First-principles data

When neutral interstitial P in trigonal Ga5AlP2As4 (No. 156) (36-atom host supercell, chemical potentials taken from the elemental phases) is calculated with MS0 (remark: doubtful: it includes the strain energy of another functional's geometry), the formation enthalpy is 3.02 eV.

When a (010) slab of orthorhombic ZrMnGe (No. 62) (7.4-Å-thick slab) is calculated with DFT-PBEsol, the work function φ is 4.02 eV.

When NaSnF2Br (P21/m) is calculated with DFT-PBEsol, the atomic volume is 20.4 Å^3/atom.

We ran DFT-HSE06 on a (010) slab of monoclinic Li2Ba2ZrS5 (No. 12) (4.0-Å-thick slab) and found that its E_surf is 0.46 J/m².

We ran r²SCAN-L on Hf3ZrC2Te2 (P3m1) and found that its electronic density of states near the Fermi level (within about 0.4 eV) is 0.244 states/eV per atom.

We ran DFT-PBEsol on tetragonal BaPdTe (No. 109) and found that its atomic volume is 28.3 Å^3/atom.

We ran DFT-PBEsol on Ca2Mg3Au2Ga (Cm) and found that its wavenumber of the lowest-lying optical phonon at the Brillouin zone centre (negative if imaginary) is 59.09 cm-1.

When a (100) slab of monoclinic MgGaAs (No. 5) (11.1-Å-thick slab) is calculated with HSE12s, the VBM depth below vacuum is 4.58 eV.

We ran DFT-PBEsol on Ag2HgGeSe2Te2 (Fmm2) (remark: without LO-TO splitting) and found that its ω_max(Γ) is 235 cm-1.

When tetragonal Mn4Co5Ni (No. 123) is calculated with AM05, the electronic density of states near the Fermi level (within about 0.4 eV) is 1.229 states/eV per atom, the degree of spin polarisation around E_F is 10.71 % and the maximum atom-resolved spin moment is 2.812 μB.

When a (110) slab of tetragonal K2NiO2 (No. 139) (11.1-Å-thick slab) is calculated with PBEsol+U (remark: doubtful: it includes the strain energy of another functional's geometry), the E_surf is 0.21 J/m².

We ran DFT-r2SCAN on a neutral Si vacancy (4-fold site) in EuRhSi3 (I4mm) (25-atom cell) and found that its electronic density of states near the Fermi level (within about 0.4 eV) is 1.218 states/eV per atom, its degree of spin polarisation around E_F is 71.39 %, its total spin moment per cell is 33.79 μB and its maximum atom-resolved spin moment is 6.383 μB.